First-principles data

Q: What does optB88-vdW//rev-vdW-DF2 give for the reaction 2/3 Al(CH3)3(g) + MoI4(g) → Mo(s) + 2/3 AlI3(g) + 2 CH3I(g) (remark: this method missed its lab check, putting depositions too far uphill)?
A: The E_elec(products) − E_elec(reactants) is -0.65 eV, the free energy change of the reaction at 200 °C, 1 bar of each gas is -1.04 eV, the free energy change of the reaction at 300 °C, 1 bar of each gas is -1.12 eV and the free energy change of the reaction at 400 °C, 1 bar of each gas is -1.20 eV.